Calculated properties

- Sr3SiCl2 in Immm: HSE06 theoretical E_g 0.4 eV